* second saddle point along the path for aqueous-phase Si–N cleavage by H2F3⁻ in a Si(NH2)2(OH)–N(SiH3)2 cluster representing silicon nitride, 3 further explicit waters, etchant at 1 mol/L, associative path; at this point: 2 H transfers: ωB97M-V/SMD//B3LYP-D4 Wiberg bond order (WBO) of the silicon–nitrogen bond to the leaving group 0.72, intrinsic atomic orbital (IAO) charge on the Si center 1.81 e, intrinsic atomic orbital (IAO) charge of the departing nitrogen -1.33 e